## BaMgAsF in P4/nmm, holes
r²SCAN+SOC results
Seebeck coefficient at 600 K (doping 1e+18 per cm³): 660 μV/K
Seebeck coefficient at 600 K (doping 1e+19 per cm³): 462 μV/K
Seebeck coefficient at 600 K (doping 1e+20 per cm³): 270 μV/K
Seebeck coefficient at 600 K (doping 1e+21 per cm³): 104 μV/K

## tetragonal NbKF6 in P4_2/mcm, conduction electrons
HSE06+SOC results
remark: The electrons are so heavy that they may hop rather than move in bands, which the calculation assumes
Seebeck coefficient at 600 K (doping 1e+18 per cm³): -877 μV/K
Seebeck coefficient at 600 K (doping 1e+19 per cm³): -678 μV/K
Seebeck coefficient at 600 K (doping 1e+20 per cm³): -480 μV/K
Seebeck coefficient at 600 K (doping 1e+21 per cm³): -279 μV/K

## rhombohedral WTa2Ba4O12 in R3m, conduction electrons
HSE06+SOC results
Seebeck coefficient at 600 K (doping 1e+18 per cm³): -642 μV/K
Seebeck coefficient at 600 K (doping 1e+19 per cm³): -444 μV/K
Seebeck coefficient at 600 K (doping 1e+20 per cm³): -250 μV/K
Seebeck coefficient at 600 K (doping 1e+21 per cm³): -110 μV/K

## orthorhombic AgLaBaSeS2 in Cmcm, p-type transport
r²SCAN+SOC results
Seebeck coefficient at 600 K (doping 1e+18 per cm³): 645 μV/K
Seebeck coefficient at 600 K (doping 1e+19 per cm³): 448 μV/K
Seebeck coefficient at 600 K (doping 1e+20 per cm³): 262 μV/K
Seebeck coefficient at 600 K (doping 1e+21 per cm³): 112 μV/K

## rhombohedral C in R-3m, p-type transport
HSE06+SOC results
Seebeck coefficient at 600 K (doping 1e+18 per cm³): -3 μV/K
Seebeck coefficient at 600 K (doping 1e+19 per cm³): 4 μV/K
Seebeck coefficient at 600 K (doping 1e+20 per cm³): 54 μV/K

## CsSnF3 in Pnma, electrons
r²SCAN+SOC results
Seebeck coefficient at 600 K (doping 1e+18 per cm³): -709 μV/K
Seebeck coefficient at 600 K (doping 1e+19 per cm³): -511 μV/K
Seebeck coefficient at 600 K (doping 1e+20 per cm³): -314 μV/K
Seebeck coefficient at 600 K (doping 1e+21 per cm³): -130 μV/K

## LiLaO2 in P21/c, electrons
r²SCAN+SOC results
Seebeck coefficient at 600 K (doping 1e+18 per cm³): -728 μV/K
Seebeck coefficient at 600 K (doping 1e+19 per cm³): -530 μV/K
Seebeck coefficient at 600 K (doping 1e+20 per cm³): -335 μV/K
Seebeck coefficient at 600 K (doping 1e+21 per cm³): -162 μV/K

## rhombohedral RhAuS2 in R-3m, p-type transport
HSE06+SOC results
Seebeck coefficient at 600 K (doping 1e+18 per cm³): 690 μV/K
Seebeck coefficient at 600 K (doping 1e+19 per cm³): 492 μV/K
Seebeck coefficient at 600 K (doping 1e+20 per cm³): 296 μV/K
Seebeck coefficient at 600 K (doping 1e+21 per cm³): 118 μV/K

## monoclinic MgH2Se2O6 in P2_1/c, conduction electrons
r²SCAN+SOC results
Seebeck coefficient at 600 K (doping 1e+18 per cm³): -681 μV/K
Seebeck coefficient at 600 K (doping 1e+19 per cm³): -483 μV/K
Seebeck coefficient at 600 K (doping 1e+20 per cm³): -289 μV/K
Seebeck coefficient at 600 K (doping 1e+21 per cm³): -121 μV/K

## monoclinic Cu2Ba2O3 in C2/m, conduction electrons
r²SCAN+SOC results
Seebeck coefficient at 600 K (doping 1e+18 per cm³): -634 μV/K
Seebeck coefficient at 600 K (doping 1e+19 per cm³): -437 μV/K
Seebeck coefficient at 600 K (doping 1e+20 per cm³): -254 μV/K
Seebeck coefficient at 600 K (doping 1e+21 per cm³): -136 μV/K

## AsPO5 in P212121, holes
HSE06+SOC results
remark: The holes are so heavy that they may hop rather than move in bands, which the calculation assumes
Seebeck coefficient at 600 K (doping 1e+18 per cm³): 807 μV/K
Seebeck coefficient at 600 K (doping 1e+19 per cm³): 609 μV/K
Seebeck coefficient at 600 K (doping 1e+20 per cm³): 410 μV/K
Seebeck coefficient at 600 K (doping 1e+21 per cm³): 208 μV/K

## cubic AlRhFeTi in F-43m, p-type transport
HSE06+SOC results
Seebeck coefficient at 600 K (doping 1e+18 per cm³): 604 μV/K
Seebeck coefficient at 600 K (doping 1e+19 per cm³): 407 μV/K
Seebeck coefficient at 600 K (doping 1e+20 per cm³): 218 μV/K
Seebeck coefficient at 600 K (doping 1e+21 per cm³): 77 μV/K

## MgSe in R3m, electrons
r²SCAN+SOC results
Seebeck coefficient at 600 K (doping 1e+18 per cm³): -389 μV/K
Seebeck coefficient at 600 K (doping 1e+19 per cm³): -200 μV/K
Seebeck coefficient at 600 K (doping 1e+20 per cm³): -64 μV/K

## orthorhombic IrGeP in Pmn2_1, p-type transport
r²SCAN+SOC results
remark: The undoped crystal's own electrons and holes change the coefficient by 10 μV/K or more up to 10¹⁸ per cm³ at 300 K, up to 10¹⁹ at 600 K and up to 10²⁰ at 900 K, and the second set's often at heavier doping and lower temperature too. Those values hang on the gap, and on giving electrons and holes the same relaxation time. r2SCAN usually makes a gap too narrow. HSE06 gives these bands a gap of 0.45 eV
Seebeck coefficient at 600 K (doping 1e+18 per cm³): 118 μV/K
Seebeck coefficient at 600 K (doping 1e+19 per cm³): 207 μV/K
Seebeck coefficient at 600 K (doping 1e+20 per cm³): 226 μV/K
Seebeck coefficient at 600 K (doping 1e+21 per cm³): 129 μV/K

## monoclinic RhAgF4 in P2_1/c, p-type transport
HSE06+SOC results
Seebeck coefficient at 600 K (doping 1e+18 per cm³): 719 μV/K
Seebeck coefficient at 600 K (doping 1e+19 per cm³): 521 μV/K
Seebeck coefficient at 600 K (doping 1e+20 per cm³): 325 μV/K
Seebeck coefficient at 600 K (doping 1e+21 per cm³): 141 μV/K

## monoclinic TiHfO4 in P2/c, p-type transport
r²SCAN+SOC results
Seebeck coefficient at 600 K (doping 1e+18 per cm³): 792 μV/K
Seebeck coefficient at 600 K (doping 1e+19 per cm³): 594 μV/K
Seebeck coefficient at 600 K (doping 1e+20 per cm³): 398 μV/K
Seebeck coefficient at 600 K (doping 1e+21 per cm³): 218 μV/K

## antiperovskite BiCa3N, conduction electrons
HSE06+SOC results
Seebeck coefficient at 600 K (doping 1e+18 per cm³): -495 μV/K
Seebeck coefficient at 600 K (doping 1e+19 per cm³): -304 μV/K
Seebeck coefficient at 600 K (doping 1e+20 per cm³): -136 μV/K

## orthorhombic MgCaO2 in Pnma, p-type transport
r²SCAN+SOC results
Seebeck coefficient at 600 K (doping 1e+18 per cm³): 761 μV/K
Seebeck coefficient at 600 K (doping 1e+19 per cm³): 563 μV/K
Seebeck coefficient at 600 K (doping 1e+20 per cm³): 366 μV/K
Seebeck coefficient at 600 K (doping 1e+21 per cm³): 176 μV/K

## Li2ZnGeO4 in Pmn21, holes
r²SCAN+SOC results
Seebeck coefficient at 600 K (doping 1e+18 per cm³): 852 μV/K
Seebeck coefficient at 600 K (doping 1e+19 per cm³): 653 μV/K
Seebeck coefficient at 600 K (doping 1e+20 per cm³): 455 μV/K
Seebeck coefficient at 600 K (doping 1e+21 per cm³): 260 μV/K

## orthorhombic Al4CO4 in Cmc2_1, conduction electrons
r²SCAN+SOC results
Seebeck coefficient at 600 K (doping 1e+18 per cm³): -465 μV/K
Seebeck coefficient at 600 K (doping 1e+19 per cm³): -270 μV/K
Seebeck coefficient at 600 K (doping 1e+20 per cm³): -104 μV/K

## rhombohedral GaS in R-3m, conduction electrons
r²SCAN+SOC results
Seebeck coefficient at 600 K (doping 1e+18 per cm³): -654 μV/K
Seebeck coefficient at 600 K (doping 1e+19 per cm³): -456 μV/K
Seebeck coefficient at 600 K (doping 1e+20 per cm³): -263 μV/K
Seebeck coefficient at 600 K (doping 1e+21 per cm³): -101 μV/K

## orthorhombic HfO2 in Pbca, p-type transport
HSE06+SOC results
Seebeck coefficient at 600 K (doping 1e+18 per cm³): 750 μV/K
Seebeck coefficient at 600 K (doping 1e+19 per cm³): 552 μV/K
Seebeck coefficient at 600 K (doping 1e+20 per cm³): 353 μV/K
Seebeck coefficient at 600 K (doping 1e+21 per cm³): 152 μV/K

## Tl2HgGeTe4 in I-42m, holes
r²SCAN+SOC results
remark: The undoped crystal's own electrons and holes change the coefficient by 10 μV/K or more up to 10¹⁹ per cm³ at 300 K, up to 10²⁰ at 600 K and up to 10²⁰ at 900 K, and the second set's often at heavier doping and lower temperature too. Those values, of which some even have their sign reversed, hang on the gap, and on giving electrons and holes the same relaxation time. r2SCAN usually makes a gap too narrow. HSE06 gives these bands a gap of 0.32 eV
Seebeck coefficient at 600 K (doping 1e+18 per cm³): -128 μV/K
Seebeck coefficient at 600 K (doping 1e+19 per cm³): -34 μV/K
Seebeck coefficient at 600 K (doping 1e+20 per cm³): 133 μV/K
Seebeck coefficient at 600 K (doping 1e+21 per cm³): 77 μV/K

## rhombohedral CrLi2O4 in R-3, p-type transport
r²SCAN+SOC results
remark: The holes are so heavy that they may hop rather than move in bands, which the calculation assumes
Seebeck coefficient at 600 K (doping 1e+18 per cm³): 828 μV/K
Seebeck coefficient at 600 K (doping 1e+19 per cm³): 629 μV/K
Seebeck coefficient at 600 K (doping 1e+20 per cm³): 431 μV/K
Seebeck coefficient at 600 K (doping 1e+21 per cm³): 232 μV/K